According to PET-MAD-S 1.6 (machine-learned potential), a neutral Hg vacancy in Hg3ZnS4 in P-43m (32-atom cell, from the pure elements) has a formation energy of 2.21 eV.

According to LDA, a neutral aluminum-site vacancy (site 2 of 4) in Al7P6As in Imm2 (28-atom cell) (remark: doubtful: the moment doesn't fit the electron count, so bands are partly filled on this k-mesh) has a total spin magnetic moment of the cell of 1.138 μB and a highest spin moment of any atom of 0.320 μB.

According to PBEsol, Nb6CuPb in Pm-3 has a volume of 17.4 Å3/atom.

At the r²SCAN+rVV10 level, the (10-10) surface of Sr2NiCu in P6_3/mmc (3.6 Å film) shows an E_vac − E_F of 3.20 eV.